First-principles data

[r2SCAN+rVV10] bare InAs(110), etch step *InCl + Cl2(g) → *InCl-Cl + Cl (on 1 As), where Cl is shared with In (Cl2 splitting its Cl-Cl bond; once the site has reacted with 1 Cl2), 1.57 nm² cell (remark: the saddle covers only a later part of the step): Bader charge of the reacting In atom at the transition state = 1.17 e, Bader charge of the reacting As atom at the transition state = -0.12 e
[rev-vdW-DF2//r2SCAN+rVV10] HfF4 (100), ligand transfer F* + SiCl(CH3)3 → Cl* + SiF(CH3)3, which hands Cl to a top Hf atom (originally bonded to 6 F), lateral cell area of 1.52 nm² (remark: not checked against measurements): energy of the most strongly bound state found (relative to the separated reactants) = -1.19 eV, reaction energy (from the most strongly bound state found to the separated products) = 1.08 eV
[DFT-r2SCAN] IrAl [Pm-3m], Br trapped at a vacancy of Ir, 8 Al and 5 Ir around the bromine atom (remark: the real crystal is probably full of vacancies, unlike this ideal one): vibrational energy ħω of Br in the fixed host (lowest of three modes) = 14 meV, vibrational energy ħω of Br in the fixed host (middle of three modes) = 15 meV, vibrational energy ħω of Br in the fixed host (highest of three modes) = 15 meV
[r2SCAN+rVV10] adsorbate-free amorphous HfO2, etch step *HfBr + HBr(g) → *HfBr-Br + H (on 1 O) (HBr splitting its H-Br bond; once the site has reacted with 1 HBr), lateral cell area of 1.19 nm² (remark: not checked against measurements; one patch of a glass that a learned potential made; the product is barely a minimum): reaction energy (from the separated reactants to the product) = 0.04 eV
[RPBE//rev-vdW-DF2] *AlF2 → *AlF + *F on NiAl(100) (Al-terminated): activation barrier from the adsorbed reactant = 0.36 eV
[rev-vdW-DF2//r2SCAN+rVV10] XeF2 adsorbed on low-cristobalite SiO2(101) with a surface F density of 4.9 nm⁻², molecular adsorbate, areal density 0.61 nm⁻² (remark: not checked against measurements): adsorption energy (negative if bound) = -0.28 eV
[DFT-r2SCAN] TiB2 [P6/mmm], Sn interstitial migration: Bader charge of Sn (at the transition state) = 0.38 e, magnetic moment of Sn (at the transition state) = 0 μB, relaxation volume (at the transition state) = 31.7 Å³, shortest Sn-B distance (at the transition state) = 2.25 Å, shortest Sn-Ti distance (at the transition state) = 2.42 Å
[ωB97M-V/SMD//B3LYP-D4 with no outer waters] aqueous [CrO3(C2H5NO2)], tetrahedral, singlet, ligand bound by 1 carboxyl O, protonated at amine N; ligand, in any protonation state: glycinate: Wiberg bond order from Cr to the ligand's carboxyl O = 0.50, lowest Wiberg bond order from Cr to oxo = 1.55, highest Wiberg bond order from Cr to oxo = 1.63
[DFT-r2SCAN] amorphous indium gallium oxide with an atomic In:Ga ratio of 1:5, O atom (bonded to 1 In and 2 Ga; 2.92 Å from the defect) at an O vacancy with one H 4.1 Å away (charge +1; as H on metal; the missing O was bonded to 3 Ga; the metals nearest to the vacant site are Ga at 2.2 Å, Ga at 2.6 Å, Ga at 2.9 Å, Ga at 3.1 Å and Ga at 3.1 Å) (remark: such values missed their lab check; a learned potential made the glass): quadrupole coupling C_Q of ¹⁷O = 5.61 MHz, field-gradient asymmetry η = 0.48
[DFT-r2SCAN] C-type Sc2O3, pair made of a F substitutional on O and a Zr substitutional on Sc (FO–ZrSc), energetically preferred configuration in each charge state (remark: one charge would lose its carrier to a band; not checked against measurements): transition level above valence band (0/-1) = 4.60 eV, pressure coefficient of the transition level's height above the valence band (0/-1) = 16 meV/GPa, pressure coefficient of the transition level's depth below the conduction band (0/-1) = -8 meV/GPa
[harmonic transition-state theory on RPBE//rev-vdW-DF2] dissociation of adsorbed WO2Cl into adsorbed WO2 and Cl on O-covered, Si-terminated tetragonal WSi2(112) (12.9 O nm⁻²), simulation cell of 1.24 nm² in the surface plane (remark: the surface itself rearranges; the layer rearranges into a higher form than its reference, and a lower one may exist; the saddle has no imaginary mode on a rigid slab; may include a further rebuilding of the surface): log10 of the forward rate constant in s⁻¹ (200 °C) = 9.1, log10 of the forward rate constant in s⁻¹ (300 °C) = 9.7, log10 of the forward rate constant in s⁻¹ (400 °C) = 10.0, log10 of the backward rate constant in s⁻¹ (300 °C, per site at unit coverages) = 9.7
[DFT-r2SCAN] cubic In2O3, Sc–vacancy pair moving on the In sublattice, path: the lowest for long-range travel, charge -3 (remark: a rival form or path lies close; not checked against measurements): migration barrier at a hydrostatic volume change of -1.5% = 2.287 eV, migration barrier at a hydrostatic volume change of +1.5% = 2.227 eV, migration barrier at -2% biaxial strain in the (001) plane in the most favourable orientation = 2.065 eV, migration barrier at +2% biaxial strain in the (001) plane in the most favourable orientation = 2.074 eV, migration barrier at -1% strain under uniaxial stress along [110] in the most favourable orientation = 2.237 eV, migration barrier at +1% strain under uniaxial stress along [110] in the most favourable orientation = 2.253 eV
[HSE06 (relaxed in HSE06)] one F atom replacing one O atom in amorphous In-Ga-Zn oxide (In:Ga:Zn atomic ratio 1:1:2) (remark: a learned potential made the glass; not checked against measurements; some of its traps are shallow in r2SCAN, and may ionise in a larger cell): standard deviation over sites of the transition level (+1/-1) = 0.28 eV
[RPBE on r2SCAN geometries] HfN [Fm-3m], Sc diffusion via vacancies, substitutional on the Hf site, paired with V_Hf (remark: not checked against measurements; activation energies built on it missed their lab check): migration barrier (in all three dimensions) = 4.37 eV, top of the highest hop in which the guest moves (above the lowest guest-vacancy pair) = 3.66 eV
[HSE06 on r2SCAN+rVV10 geometries] wurtzite Zn0.67Mg0.33O with Sr on 16.7% of the cation sites, stress-free, one quasi-random Zn24Mg16Sr8O48 cell, lowest unconstrained path found for polarization reversal in 48 formula units (remark: not checked against measurements): switching barrier = 25.1 meV per formula unit
[RPBE//rev-vdW-DF2] *CH3O → *HCHO + *H on Ni2Al3(10-11) (Al-terminated) (remark: the saddle is mainly another motion than the bond's breaking): activation barrier from the adsorbed reactant = 1.62 eV